| crystal | system | theory | remark | result |
|---|---|---|---|---|
| bimolecular gas-phase abstraction step H + SiH₃Cl → SiH₃ + HCl | - | PW6B95-D3(BJ)//ωB97X-D3(BJ) | - | reaction enthalpy at 298 K 25.9 kJ/mol |
| the gas-phase reaction As(nPr)3 → AsH(nPr)2 + propene | - | PBE0-D3(BJ) | not checked against measurements | reaction enthalpy at 298 K 108.2 kJ/mol; reaction entropy at 298 K and 1 bar 183 J/(mol K) |
| the gas-phase ligand exchange HfCl4 + Al(C2H5)3 → Hf(C2H5)Cl3 + Al(C2H5)2Cl | - | r2SCAN-D4//ωB97X-D3(BJ) | not checked against measurements | reaction enthalpy at 298 K 7.3 kJ/mol |
| the gas-phase protolysis TiI4 + HN(CH3)2 → Ti(N(CH3)2)I3 + HI | - | ωB97M-V//ωB97X-D3(BJ) | this method missed its lab check on transition metals' reaction enthalpies | reaction enthalpy at 298 K 10.1 kJ/mol; Gibbs energy of reaction at 100 °C and 1 bar 9.3 kJ/mol; Gibbs energy of reaction at 200 °C and 1 bar 9.0 kJ/mol; Gibbs energy of reaction at 300 °C and 1 bar 8.4 kJ/mol; Gibbs energy of reaction at 400 °C and 1 bar 7.7 kJ/mol |
| gas-phase reaction CHCNH2 → CHCNH + H | - | PBE0-D3(BJ) | - | reaction enthalpy at 298 K 341.0 kJ/mol; reaction entropy at 298 K and 1 bar 116 J/(mol K) |
| the gas-phase reaction Cu(P(CH3)3)(acac) → Cu(acac) + P(CH3)3 | acac: acetylacetonate | optB88-vdW//PBE0-D3(BJ) | not checked against measurements | reaction enthalpy at 298 K 176.6 kJ/mol |
| gas-phase protolysis Ir(MeCp)(chd) + HCl → Ir(chd)Cl + MeCpH | MeCpH: 1-methylcyclopentadiene, chd: 1,3-cyclohexadiene | r2SCAN-D4//ωB97X-D3(BJ) | the same calculation in ωB97M-V missed its lab check on transition metals' reaction enthalpies | reaction enthalpy at 298 K 87.2 kJ/mol |
| gas-phase reaction Se(SiMe3)2 + H2O → Se(SiMe3)(OH) + SiHMe3 | - | ωB97M-V//PBE0-D3(BJ) | not checked against measurements | reaction enthalpy at 298 K 190.2 kJ/mol; Gibbs energy of reaction at 298 K and 1 bar 179 kJ/mol; Gibbs energy of reaction at 500 K and 1 bar 171 kJ/mol; Gibbs energy of reaction at 700 K and 1 bar 163 kJ/mol |
| gas-phase reaction NbI4 → NbI3 + I | - | optB88-vdW//PBE0-D3(BJ) | not checked against measurements | reaction enthalpy at 298 K 291.6 kJ/mol |
| gas-phase reaction Cu(P(CH3)3)(acac) → Cu(P(CH3)3) + acac | acac: acetylacetonate | optB88-vdW//PBE0-D3(BJ) | not checked against measurements | reaction enthalpy at 298 K 406.1 kJ/mol |
| the gas-phase reaction BH2F → BHF + H | - | ωB97M(2)//PBE0-D3(BJ) | not checked against measurements | reaction enthalpy at 298 K 438.6 kJ/mol |
| the gas-phase ligand exchange MoCl4 + SiH2I2 → MoCl3I + SiH2ClI | - | PW6B95-D3(BJ)//ωB97X-D3(BJ) | not checked against measurements | reaction enthalpy at 298 K -22.6 kJ/mol |
| gas-phase reaction ZrCl3(OiPr) → ZrCl3(OH) + propene | - | r2SCAN-D4//PBE0-D3(BJ) | not checked against measurements | reaction enthalpy at 298 K 84.9 kJ/mol |
| gas-phase reaction Ti(NHtBu)(NMe2)3 → Ti(NH2)(NMe2)3 + Me2C=CH2 | - | r2SCAN-D4//PBE0-D3(BJ) | not checked against measurements | reaction enthalpy at 298 K 69.2 kJ/mol |
| the gas-phase reaction RuOF2 → RuOF + F | - | r2SCAN+rVV10//PBE0-D3(BJ) | not checked against measurements; a ground state's spin is unsure | reaction enthalpy at 298 K 449.4 kJ/mol |
| gas-phase reaction HfCpCl3 + cyclo[OSiH2OSiH2OSiH2] → Hf(OSiH2OSiH2OSiH2(cyclo[CHCHCHCHCH]))Cl3 | second reactant: a molecular model of a siloxane ring of three Si; surface modeled: silica | PW6B95-D3(BJ)//ωB97X-D3(BJ) | not checked against measurements; the new group bends back onto the metal, which a surface may not allow | reaction enthalpy at 298 K 57.8 kJ/mol |
| gas-phase reaction CH2CHCHCCCH2 → CH2CCCHCCH + H2 | - | CCSD(T)//PBE0-D3(BJ) | not checked against measurements | reaction enthalpy at 298 K 185.9 kJ/mol |
| gas-phase reaction SiHCl3 → SiHCl2 + Cl | - | RPBE//PBE0-D3(BJ) | not checked against measurements | reaction enthalpy at 298 K 416.9 kJ/mol |
| gas-phase ligand exchange between NbCl₅ and Al(C₂H₅)₃ to form Nb(C₂H₅)Cl₄ and Al(C₂H₅)₂Cl | - | PBE0-D3(BJ)//ωB97X-D3(BJ) | not checked against measurements | reaction enthalpy at 298 K -69.7 kJ/mol |
| gas-phase reaction Zn(C2H5)(dmap) → Zn(C2H5) + dmap | dmap: 1-dimethylamino-2-propoxide | r2SCAN-D4//PBE0-D3(BJ) | not checked against measurements | reaction enthalpy at 298 K 368.1 kJ/mol |
| gas-phase reaction GaH2(NEtMe) → GaH2(NHMe) + C2H4 | - | ωB97M-V//PBE0-D3(BJ) | not checked against measurements | reaction enthalpy at 298 K 77.1 kJ/mol; Gibbs energy of reaction at 298 K and 1 bar 30 kJ/mol; Gibbs energy of reaction at 500 K and 1 bar -3 kJ/mol; Gibbs energy of reaction at 700 K and 1 bar -35 kJ/mol |
| gas-phase ligand exchange between MoF₆ and AlCl₃ to form MoClF₅ and AlCl₂F | - | r2SCAN-D4//ωB97X-D3(BJ) | not checked against measurements | reaction enthalpy at 298 K 4.2 kJ/mol |
| gas-phase reaction Al(N(CH3)2)3 → Al(N(CH3)2)2 + N(CH3)2 | - | ωB97M-V//PBE0-D3(BJ) | not checked against measurements | reaction enthalpy at 298 K 397.7 kJ/mol |
| the gas-phase reaction PH2(NHtBu) → PH2(NH2) + Me2C=CH2 | - | ωB97M(2)//PBE0-D3(BJ) | not checked against measurements | reaction enthalpy at 298 K 74.4 kJ/mol |